Q: What does a mean-field microkinetic model on RPBE//rev-vdW-DF2 (worse than guessing on published processes) give for thermal ALD of Mo on Mo(321) using Mo(N(CH3)2)4 and Al(CH3)3 (doses: 10 Pa for 2 s then 100 Pa for 10 s, with 5 s purges) (remark: this model missed its lab check; every site acts as a step edge in the model; the model has no sink for the precursor's carbon, so any that stays limits growth; saturation is unsure, as dense layers rebuild the surface; no growth of Mo, with solid C favoured; that may be false, as this functional puts deposition too far uphill; not yet steady)?
A: The net growth per cycle (GPC) of Mo at 300 °C is 0.00 atoms/nm².